ZrO2 (zirconia) in Pca2_1, orthorhombic, phosphorus interstitial by r2SCAN (remark: this charge state isn't settled) -> Bader charge of the P atom in charge state +5 3.79 e, Bader charge of the P atom in charge state +3 2.47 e, Bader charge of the P atom in charge state +1 1.16 e
amorphous Ga2O3, O atom (of a hydroxyl; neighbours Ga at 2.00 Å (which has 6 O), Ga at 2.00 Å (5 O), Ga at 2.32 Å (5 O); H at 1.006 Å; 1.01 Å from the defect) at interstitial H (charge +1; as a hydroxyl; nearest metals Ga at 2.4 Å, Ga at 2.5 Å, Ga at 2.6 Å, Ga at 2.6 Å and Ga at 2.7 Å) by LAK on r²SCAN geometries (remark: such values missed their lab check; a learned potential made the glass) -> ¹⁷O quadrupole coupling constant (C_Q) -3.43 MHz, η (EFG) 0.30
fluorine substituting for oxygen in amorphous gallium zinc oxide with Ga:Zn = 1:5, O site initially coordinated by four Zn (1.93, 1.95, 1.95, 2.02 Å), Fermi level at the CBM, chemical potentials from ½F2 and ½O2 by r2SCAN (remark: a learned potential made the glass; not checked against measurements; one site in one model) -> formation energy in charge state +1 -0.30 eV
bixbyite indium oxide, silicon replacing indium complexed with an indium-site vacancy, charge -2, on the In site with 6 O at 2.18 Å and the In site with 6 O at 2.13 to 2.23 Å, atom: In with 6 O at 2.07 to 2.41 Å, 3.3 Å from the defect by PBEsol ΔSCF on r²SCAN geometries (remark: such values missed their lab check, which had only other elements) -> In 3d binding energy shift with respect to the corresponding site in the pristine bulk -0.69 eV, ΔE_B(In 3d) relative to the perfect-crystal In site average -0.68 eV
surface step TaBr5* + AlI2* → TaBr4* + AlBrI2* on the aluminum-terminated (110) face of Al3Ta by harmonic transition-state theory on rev-vdW-DF2 (remark: this method missed its lab check on barriers; close to its periodic image, so may depend on the cell's size) -> log10(k_f/s⁻¹) at 200 °C, per site at unit coverages 12.4, log10(k_f/s⁻¹) at 300 °C, per site at unit coverages 12.4, log10(k_f/s⁻¹) at 400 °C, per site at unit coverages 12.4, log10 k_b (s⁻¹ per site, unit coverages) at 300 °C -0.8
amorphous indium-gallium oxide (3:1 In:Ga), In atom (neighbours O at 2.17, 2.20, 2.24, 2.26, 2.27 and 2.33 Å; nearest metal Ga at 2.94 Å; 1.98 Å from the defect) at an O vacancy (charge +2; the missing O was bonded to 4 In; nearest metals In at 2.0 Å, In at 2.2 Å, In at 2.3 Å, In at 3.0 Å and Ga at 3.2 Å) by r²SCAN ΔSCF (remark: not checked against measurements; a learned potential made the glass; without the cell's charged background, about 0.2 eV higher per unit of positive charge) -> ΔBE(In 3d) relative to the In mean in the defect-free film 0.74 eV
amorphous SiO2 surface with 4.1 OH groups per nm², band of the bend of OH bonded to Si (the highest in wavenumber of 3 such; one mode per cell) at the reacting site after the step O-H* + Hf(NEtMe)4 → O-Hf(NEtMe)3* + HNEtMe, 1.5 nm² supercell by r²SCAN+rVV10 (remark: not checked against measurements; one small patch, and a learned potential made the glass; the product may have lower forms) -> IR intensity per cell with the field normal to the surface 16 km/mol
dissociative electron capture by gaseous SF2Cl to give SFCl⁻ and atomic fluorine by PBE0-D3(BJ)//ωB97X-D3(BJ) (remark: not checked against measurements) -> thermochemical threshold at 0 K 0.38 eV
originally adsorbate-free Si(100) with buckled dimer rows in p(2×2) order, with 6.8 H nm⁻² added by adsorption, removal of one surface atom as SiH4(g), surface unit cell of 1.18 nm² by RPBE//r²SCAN+rVV10 (remark: not checked against measurements; an upper bound) -> lowest removal energy found among the sites, with any ligands supplied by the surface 4.86 eV
gas-phase reaction PdI → Pd + I by a collision-limit estimate on ωB97M-V//PBE0-D3(BJ) (remark: not checked against measurements) -> log10 of an upper bound on the high-pressure rate constant in s⁻¹ at 200 °C -5.2, log10 of an upper bound on the high-pressure rate constant in s⁻¹ at 300 °C -1.9, log10 of an upper bound on the high-pressure rate constant in s⁻¹ at 400 °C 0.4
gaseous GaH2Et, name: ethyldihydridogallium by binary-encounter-Bethe (BEB) theory on Hartree-Fock orbitals with an ωB97M-V threshold (remark: not checked against measurements) -> σ_ion (total, electron impact, 70 eV) 9.51 Å², σ_ion (total, electron impact, 100 eV) 9.21 Å², σ_ion (total, electron impact, 200 eV) 7.34 Å², σ_ion (total, electron impact, 500 eV) 4.44 Å², σ_ion (total, electron impact, 1000 eV) 2.77 Å²
HfO2 in Pca21, interstitial Mo by HSE06 (remark: a lower state may be missing; less sure for a partly filled d or f shell; the host's gap may be too narrow; this method missed its lab check) -> (5+/4+) CTL above the VBM 1.37 eV, (5+/4+) CTL below the CBM 4.70 eV, (4+/3+) CTL above the VBM 2.00 eV, (4+/3+) CTL below the CBM 4.07 eV, (3+/2+) CTL above the VBM 2.77 eV, (3+/2+) CTL below the CBM 3.30 eV
electron-induced loss of a singly charged chlorine cation from gas-phase WF3Cl2 leaving neutral WF3Cl and 2 free electrons by B2GP-PLYP-D3(BJ)//ωB97X-D3(BJ) (remark: not checked against measurements; a ground state's spin is unsure) -> thermochemical threshold at 0 K 16.31 eV
magnesium-doped tetragonal Hf0.5Zr0.5O2 (space group P42/nmc) with Mg on 9.38% of its cation sites and compensating vacancies on 4.69% of its O sites, zero pressure, one Zr15Hf14Mg3O61 SQS by r²SCAN+rVV10 -> ECN of O 3.5, mean O bond length 2.144 Å
the gas-phase reaction B(NEt2)3 + H2S → B(NEt2)2(SH) + HNEt2 by PBE0-D3(BJ) -> size of the imaginary frequency along the reaction coordinate at the transition state 108 cm⁻¹, d(S-H) of the breaking bond in the transition state 2.199 Å, d(B-N) of the breaking bond in the transition state 1.599 Å, interatomic distance between nitrogen and hydrogen in the transition state, for the bond that forms 1.046 Å, interatomic distance between boron and sulfur in the transition state, for the bond that forms 2.723 Å
clean NiSi(010) (Pnma setting, b the shortest axis), Si atom (bonded to 4 H, and to 2 Ni of the surface) of intact adsorbed SiH4, at a coverage of 0.89/nm² by r²SCAN on r²SCAN+rVV10 geometries (remark: the thin slab distorts; the surface is metastable, as it has a lower form; at best metastable, as a reacted form is lower) -> ground-state QTAIM charge of Si 2.25 e, Bader atomic charge q(Si) in the core-hole final state, hole charge counted 1.09 e, core-hole-induced increase in the adsorbate's Bader electron count (overestimates CT) 0.88
alpha′-Ag3In in Pm-3m, (110) top surface, current in that plane and perpendicular to [001], single crystal with fully diffuse surfaces by r²SCAN + a Boltzmann size-effect model (remark: not checked against measurements; its bulk resistivity comes from a calculation that missed its lab check) -> 295 K resistivity of a square nanowire, 5 nm × 5 nm cross-section 22.4 uOhm cm, 295 K resistivity of a square nanowire, 10 nm × 10 nm cross-section 14.2 uOhm cm, 295 K resistivity of a square nanowire, 20 nm × 20 nm cross-section 9.92 uOhm cm
amorphous sp² network of BN, reaction B-N + H2 → B-H + H-N of one molecule with one B-N bond, single reaction site chosen for low E_TS and low E_product, 1.51 Å bond, first shell of attacked B: 3 N, of leaving N: 3 B, θ at N = 105° and 135° relative to the bond by PBE0-D3(BJ) on r²SCAN+rVV10 geometries (remark: the same calculation in r2SCAN+rVV10 missed its lab check on reaction energies; the glass is a bond-switching model) -> E(product) − E(empty glass) − E(free molecule) -2.68 eV
oxygen vacancy near the a-HfO2/a-In2O3 interface, at a depth of 6.5 Å in amorphous In2O3 from interface 1, 4-fold coordinated by In by HSE06 (remark: one site in one model; one charge is only metastable; the glass itself may hold the carrier; a lower structure may be missing; this method missed its lab check; includes rebonding) -> configuration-coordinate difference ΔQ between the +2 and 0 charge states 13.8 amu^½ Å
gas-phase dissociative electron attachment e⁻ + PhSH → Ph⁻ + SH, parent molecule: benzenethiol by ωB97M-V//ωB97X-D3(BJ) (remark: not checked against measurements) -> thermochemical threshold at 0 K 2.62 eV
reaction AlH(N(CH3)2)* → Al(N(CH3)2)* + H* on Al-terminated Al3Ti(110) by rev-vdW-DF2 -> Al–H distance in the transition state, breaking bond 2.33 Å, imaginary frequency of the transition state (magnitude, rigid slab) 253 cm⁻¹, net charge on the adsorbate at the saddle point (Bader partitioning) -1.41 e, ZPE correction to the forward barrier -0.04 eV
isolated V⁰–Ga⁰ atom pair, lowest-lying state found, central collision (b = 0), energy in the centre-of-mass frame by scalar-relativistic Hartree-Fock (remark: not checked against measurements) -> apsis of the collision at 1 eV 2.184 Å, apsis of the collision at 3 eV 1.909 Å, apsis of the collision at 10 eV 1.589 Å, apsis of the collision at 30 eV 1.296 Å, apsis of the collision at 100 eV 1.002 Å, apsis of the collision at 300 eV 0.748 Å
the aqueous cleavage of the Ge-Ge bond of Ge(SiH3)2(OH)-GeH3 (a cluster model of SiGe) by HF2⁻, 3 further explicit waters, etchant at 1 mol/L, an alternative to the lowest path found, direct path with no adduct by ωB97M-V/SMD//B3LYP-D4 (remark: this method missed its lab check; ωB97M-V's barriers for Ge and SiGe are far above those from measured etch rates) -> activation free energy at 25 °C (largest rise from the reactants or any earlier minimum) 144.9 kJ/mol
In-Ga-Zn oxide (amorphous, 10:1:1 metal atomic ratio), In atom (bonded to 5 O; 2.26 Å from the defect) at an O vacancy holding one H (charge -1; as H on metal; the missing O was bonded to 4 In; nearest metals In at 2.2 Å, In at 2.2 Å, In at 2.2 Å, In at 2.3 Å and In at 3.6 Å) by LAK on r²SCAN geometries (remark: such values missed their lab check, which had only other elements; a learned potential made the glass; it may ionize in a larger cell; metals trap two of the electrons, and in HSE06 such forms are almost never as stable as charge +1) -> nuclear quadrupole interaction constant C_Q(¹¹⁵In) -221 MHz